Simulation summary

## Ba2NiF6 (barium nickel fluoride), slab model of the (0001) surface, thickness ≈ 9 Å, indices referred to the ordered cell
PBEsol results
CBM depth below vacuum: 2.19 eV

## CoAg3Cu2 (space group C2/m), (110) surface, 10.3 Å film
vdW-DF-C09 results
remark: doubtful: it includes the strain energy of another functional's geometry
surface energy: 1.82 J/m^2